compound; symmetry; functional; remark; total magnetic moment per atom [Bohr magnetons per atom]
BaCu(SeO3)2; C2/c; r2SCAN meta-GGA; the magnetic order is undecided; 0.0
LaSeI; Pnma; DFT (PBE); -; 0.0